Computed values

Se on As's site at the As core of the 30° Shockley partial in cubic gallium arsenide (F-43m, #216) (Burgers vector 1/6⟨112⟩, line along ⟨110⟩, glide plane (111), core structure: glide set, with its core atoms paired along the line, one defect per 16.0 Å of line) was studied in HSE06 on r2SCAN geometries (remark: the same calculation in r2SCAN missed its lab check in Si; includes the potential of a charged line, which depends on the cell), where its defect–dislocation binding energy at midgap E<sub>F</sub>, q = -1 at the core and q = +1 in the bulk, positive for attraction equals 0.59 eV and its segregation energy to the dislocation for charge state +1, sign chosen so that positive means attraction equals -0.03 eV.
Within DFT-r2SCAN, Cd on Zn's site at the perfect screw dislocation in cubic zinc telluride (F-43m, #216) (b = 1/2⟨110⟩, ξ ∥ ⟨110⟩, lowest-energy core among those found, 17.3 Å of line per defect) (remark: this method missed its lab check in Si) is found to have a binding energy to the dislocation (positive = attractive) at a Fermi level 0.12 eV above the VBM of 0.21 eV and a binding energy to the dislocation (positive = attractive) at a Fermi level 1.45 eV above the VBM of 0.21 eV.
Interstitial Mg at the threading screw (c-type) dislocation in hexagonal aluminum nitride (P6<sub>3</sub>mc, #186) (screw dislocation, b = [0001], line parallel to b, lowest-energy core configuration found, 1 defect per 10.0 Å of dislocation length) was studied in dielectric-dependent r2SCAN hybrid on r2SCAN geometries (remark: the same calculation in r2SCAN missed its lab check in Si; the core shifts or is rebuilt, so it depends on the defects' spacing), where its defect–dislocation binding energy at midgap E<sub>F</sub>, q = 0 at the core and q = +2 in the bulk, positive for attraction equals 6.10 eV.
As on In's site at the In core of the 90° Shockley partial in cubic indium phosphide (F-43m, #216) (Burgers vector 1/6⟨112⟩, line along ⟨110⟩, glide plane (111), core structure: glide set, with the double-period reconstruction, one defect per 16.7 Å of line) was studied in HSE06 on r2SCAN geometries (remark: the same calculation in r2SCAN missed its lab check in Si), where its segregation energy to the dislocation for charge state 0, sign chosen so that positive means attraction equals 1.31 eV.
Hf on Si's site at the 90° Shockley partial in cubic silicon (Fd-3m, #227) (Burgers vector 1/6⟨112⟩, line along ⟨110⟩, glide plane (111), core structure: glide set, with the single-period reconstruction, one defect per 15.4 Å of line) was studied in HSE06 on r2SCAN geometries (remark: the same calculation in r2SCAN missed its lab check), where its segregation energy to the dislocation for charge state 0, sign chosen so that positive means attraction equals 1.79 eV.
Ge on Ta's site at the 1/2⟨111⟩ 71° mixed dislocation in cubic tantalum (Im-3m, #229) (slip vector 1/2⟨111⟩ on (110), line sense along ⟨111⟩, one defect per 8.5 Å of dislocation length) was studied in DFT-PBEsol (remark: the same calculation in r2SCAN missed its lab check), where its E<sub>b</sub> to the dislocation, positive if attractive equals 0.91 eV.
Within HSE06 on r2SCAN geometries, Be on Al's site at the As core of the 30° Shockley partial in cubic aluminum arsenide (F-43m, #216) (Burgers vector 1/6⟨112⟩, line along ⟨110⟩, glide plane (111), core structure: glide set, with its core atoms paired along the line, one defect per 16.1 Å of line) (remark: the same calculation in r2SCAN missed its lab check in Si; includes the potential of a charged line, which depends on the cell) is found to have a binding energy to the dislocation (positive = attractive) at a Fermi level 0.68 eV above the VBM of 0.31 eV and a binding energy to the dislocation (positive = attractive) at a Fermi level 1.34 eV above the VBM of 0.31 eV.
Within HSE06 on r2SCAN geometries, Be on Si's site at the C core of the basal 30° Shockley partial in hexagonal silicon carbide (P6<sub>3</sub>mc, #186) (4H polytype, Burgers vector 1/3⟨1-100⟩, line along ⟨11-20⟩, glide plane (0001), core structure: glide set, with its core atoms paired along the line, one defect per 12.3 Å of line) (remark: the same calculation in r2SCAN missed its lab check in Si) is found to have a defect–dislocation binding energy at midgap E<sub>F</sub>, q = -1 at the core and q = -2 in the bulk, positive for attraction of 0.56 eV, a segregation energy to the dislocation for charge state 0, sign chosen so that positive means attraction of 1.78 eV, a segregation energy to the dislocation for charge state -1, sign chosen so that positive means attraction of 1.01 eV and a segregation energy to the dislocation for charge state -2, sign chosen so that positive means attraction of 0.14 eV.
Within RPBE on PBEsol geometries, interstitial He at the 1/2⟨111⟩ edge dislocation in cubic niobium (Im-3m, #229) (slip vector 1/2⟨111⟩ on (110), line sense along ⟨112⟩, one defect per 8.0 Å of dislocation length) (remark: the same calculation in r2SCAN missed its lab check in other metals) is found to have an E<sub>b</sub> to the dislocation, positive if attractive of 0.60 eV.
The N vacancy at the perfect basal screw dislocation in GaN (P63mc) (Burgers vector 1/3⟨11-20⟩, line along ⟨11-20⟩, core structure: shuffle set, in the middle of a six-membered ring, one defect per 12.7 Å of line) was studied in HSE06 on r2SCAN geometries (remark: the same calculation in r2SCAN missed its lab check in Si; the core shifts or is rebuilt, so it depends on the defects' spacing), where its segregation energy to the dislocation for charge state +1, sign chosen so that positive means attraction equals 1.80 eV.
Within DFT-r2SCAN, Si on Sb's site at the Sb core of the 30° Shockley partial in cubic aluminum antimonide (F-43m, #216) (Burgers vector 1/6⟨112⟩, line along ⟨110⟩, glide plane (111), core structure: glide set, with its core atoms paired along the line, one defect per 17.5 Å of line) (remark: this method missed its lab check in Si; includes the potential of a charged line, which depends on the cell) is found to have a binding energy to the dislocation (positive = attractive) at a Fermi level 0.14 eV above the VBM of 0.37 eV and a binding energy to the dislocation (positive = attractive) at a Fermi level 0.78 eV above the VBM of 0.37 eV.
N on C's site at the Lomer edge dislocation in cubic carbon (Fd-3m, #227) (Burgers vector 1/2⟨110⟩, line along ⟨110⟩, glide plane (001), core structure: 5/7 ring, one defect per 10.1 Å of line) was studied in DFT-r2SCAN (remark: this method missed its lab check in Si; may be much too strong, as the cell's other dislocations add to the shear; the crystal between the cell's cores is strongly sheared), where its binding energy to the dislocation (positive = attractive) at a Fermi level 0.05 eV above the VBM equals 0.89 eV and its binding energy to the dislocation (positive = attractive) at a Fermi level 3.5 eV above the VBM equals 3.16 eV.